{"formula": "ordered In0.75Al0.25P0.75Sb0.25", "sg": "No. 160", "xc": "PET-OMAD-S (machine-learned potential)", "minimum optical phonon frequency ω_min at the Γ point (imaginary modes negative) [cm⁻¹]": 52.20}
{"formula": "BaCaNi", "sg": "P21/m", "xc": "HSE06", "minimum optical phonon frequency ω_min at the Γ point (imaginary modes negative) [cm⁻¹]": 50.14}
{"formula": "Ti3Ir2PtAl3", "sg": "P-62m", "xc": "r2SCAN", "minimum optical phonon frequency ω_min at the Γ point (imaginary modes negative) [cm⁻¹]": 94.69}
{"formula": "Li2AgPS4", "sg": "No. 121", "case": "+4.5% shear strain between [100] and [001]", "xc": "PET-OMat-S (machine-learned potential)", "minimum optical phonon frequency ω_min at the Γ point (imaginary modes negative) [cm⁻¹]": 51.87}
{"formula": "silica", "sg": "No. 20", "case": "+4.5% uniaxial strain along [001], other dimensions held", "experimental value": "unstrained SiO2 (α-quartz, P3121): electronic permittivity = 2.4", "xc": "r2SCAN", "remark": "doubtful: the cell's symmetry or starting geometry may have kept it from a lower structure", "minimum optical phonon frequency ω_min at the Γ point (imaginary modes negative) [cm⁻¹]": 19.74, "average high-frequency dielectric constant": 2.104}
{"formula": "ordered Ge0.1Si0.9", "sg": "No. 160", "xc": "PET-OMat-S (machine-learned potential)", "minimum optical phonon frequency ω_min at the Γ point (imaginary modes negative) [cm⁻¹]": 71.62}
{"formula": "BaIr", "sg": "R-3m", "xc": "PBEsol", "remark": "doubtful", "minimum optical phonon frequency ω_min at the Γ point (imaginary modes negative) [cm⁻¹]": 59.66}
{"formula": "Hg7S2Te5", "sg": "No. 160", "xc": "r2SCAN", "minimum optical phonon frequency ω_min at the Γ point (imaginary modes negative) [cm⁻¹]": 11.19}
{"formula": "Ca2SrBaSb2O", "sg": "No. 107", "case": "-1.2% biaxial strain in the (001) plane", "xc": "PBEsol0", "minimum optical phonon frequency ω_min at the Γ point (imaginary modes negative) [cm⁻¹]": 66.75}
{"formula": "HfSSe", "sg": "No. 156", "case": "-1.6% biaxial strain in the (0001) plane", "xc": "r2SCAN+D3(BJ)", "minimum optical phonon frequency ω_min at the Γ point (imaginary modes negative) [cm⁻¹]": 18.54}
{"formula": "RuAg2Br6", "sg": "No. 225", "case": "on the lattice of K2RuBr6", "xc": "SevenNet-l3i5 (machine-learned potential)", "minimum optical phonon frequency ω_min at the Γ point (imaginary modes negative) [cm⁻¹]": -74.11}
{"formula": "PdY", "sg": "No. 63", "case": "-1.2% uniaxial strain along [010]", "xc": "r2SCAN", "minimum optical phonon frequency ω_min at the Γ point (imaginary modes negative) [cm⁻¹]": 92.19}
{"formula": "ScYO4", "sg": "No. 8", "case": "-1% biaxial strain in the (010) plane", "xc": "r2SCAN", "minimum optical phonon frequency ω_min at the Γ point (imaginary modes negative) [cm⁻¹]": 168.5, "average high-frequency dielectric constant": 4.203, "directionally averaged long-wavelength refractive index": 2.050}
{"formula": "CsCl-type CoTi", "case": "+3% biaxial strain in the (110) plane, other dimensions held", "xc": "MEAM (force field)", "minimum optical phonon frequency ω_min at the Γ point (imaginary modes negative) [cm⁻¹]": 281.9}
{"formula": "ZnAu2CaSr", "sg": "No. 44", "xc": "PET-MAD-S 1.6 (machine-learned potential)", "minimum optical phonon frequency ω_min at the Γ point (imaginary modes negative) [cm⁻¹]": 54.92}
{"formula": "Sn6STe5", "sg": "No. 164", "case": "at 2 GPa", "xc": "SG4", "minimum optical phonon frequency ω_min at the Γ point (imaginary modes negative) [cm⁻¹]": 37.44}
{"formula": "Cd3PClI2", "sg": "Pm", "xc": "r2SCAN", "minimum optical phonon frequency ω_min at the Γ point (imaginary modes negative) [cm⁻¹]": 23.26}
{"formula": "RbLiMgTe2", "sg": "I-4m2", "xc": "PBEsol", "minimum optical phonon frequency ω_min at the Γ point (imaginary modes negative) [cm⁻¹]": 51.40, "average high-frequency dielectric constant": 5.070, "κl,avg (300 K) [W/(m·K)]": 1.018, "phonon thermal conductivity perpendicular to the c-axis at room temperature [W/(m·K)]": 1.254, "c-axis phonon thermal conductivity κph at room temperature [W/(m·K)]": 0.546, "orientation-averaged phonon thermal conductivity at room temperature for isotopically pure material [W/(m·K)]": 1.046}
{"formula": "Co2SbAsS2", "sg": "No. 4", "case": "+2% uniaxial strain along [001]", "xc": "PET-OMat-S+D3(BJ) (machine-learned potential)", "minimum optical phonon frequency ω_min at the Γ point (imaginary modes negative) [cm⁻¹]": 118.2}
{"formula": "GaAgCl3Br", "sg": "No. 1", "case": "-2% uniaxial strain along [100]", "xc": "PET-OMAD-S (machine-learned potential)", "minimum optical phonon frequency ω_min at the Γ point (imaginary modes negative) [cm⁻¹]": 31.22}
{"formula": "aluminum monoselenide", "sg": "No. 166", "case": "on the lattice of AlTe", "xc": "rev-vdW-DF2", "minimum optical phonon frequency ω_min at the Γ point (imaginary modes negative) [cm⁻¹]": 61.42}
{"formula": "BaLi2Na2P2", "sg": "No. 166", "xc": "PET-MAD-S 1.6 (machine-learned potential)", "minimum optical phonon frequency ω_min at the Γ point (imaginary modes negative) [cm⁻¹]": 82.57, "κl,avg (300 K) [W/(m·K)]": 2.193, "phonon thermal conductivity perpendicular to the c-axis at room temperature [W/(m·K)]": 2.582, "c-axis phonon thermal conductivity κph at room temperature [W/(m·K)]": 1.415, "orientation-averaged phonon thermal conductivity at room temperature for isotopically pure material [W/(m·K)]": 2.199}
{"formula": "SnInSb", "sg": "No. 216", "case": "on the lattice of InSnBi", "xc": "PBEsol", "minimum optical phonon frequency ω_min at the Γ point (imaginary modes negative) [cm⁻¹]": 65.31}
{"formula": "In3BiSe6", "sg": "No. 6", "case": "on the lattice of BiSb3Se6", "xc": "r2SCAN+D3(BJ)", "minimum optical phonon frequency ω_min at the Γ point (imaginary modes negative) [cm⁻¹]": 27.39}